Computed values

Fe8Pt (space group I4/mmm)
functional: r2SCAN
density: 9.67 g/cm³
ΔE vs. competing phases: 11 meV atom⁻¹
cohesive energy: 4.89 eV per atom
density of states at the Fermi level: 0.45 per eV per atom